Simulation summary

At the N12 level, a neutral vacancy on the antimony sublattice (V_Sb) (site 4 of 4) in In6AlSb7 (space group I-4m2, #119) (28-atom cell, from the pure elements) (remark: doubtful: it includes the strain energy of another functional's geometry) shows a defect formation energy of 2.03 eV. At the DFT (PBEsol) level, In3Bi3Se8 (space group R-3m, #166) shows a ΔEf of -0.37 eV atom⁻¹. According to OFR2, Ti2HfIr2CoAlGa (space group I212121, #24) (remark: doubtful: it includes the strain energy of another functional's geometry) has a ΔEf of -0.65 eV atom⁻¹. According to r2SCAN+rVV10, a neutral Al vacancy (site 1 of 5) in Mo2NiAl9 (space group P1) (36-atom cell, from the pure elements) (remark: doubtful: it includes the strain energy of another functional's geometry) has a defect formation energy of 1.76 eV. According to DFT (r2SCAN), a (10-10)-oriented surface of Fe3Sn (space group P63/mmc, #194) (4.6 Å film) (remark: doubtful: it includes the strain energy of another functional's geometry) has a surface energy of 1.07 J m-2. According to DFT (r2SCAN), a neutral O interstitial in MnNi6Zn (space group P-6m2) (24-atom cell) has an electronic DOS in a window of about ±0.4 eV centered on the Fermi energy of 0.737 states/eV per atom, a spin polarization ratio near the Fermi energy of -45.11 %, a net spin magnetic moment per cell of 20.71 Bohr magnetons and a max. atomic spin moment ms of 3.622 Bohr magnetons. At the TM level, Nb3Si2 (space group P4/mbm, #127) shows an electronic DOS in a window of about ±0.2 eV centered on the Fermi energy of 0.651 states/eV per atom. At the hybrid DFT (HSE06) level, the (001) surface of HfPtGe (space group Pnma) (15.3 Å film) shows a workfunction of 4.32 eV.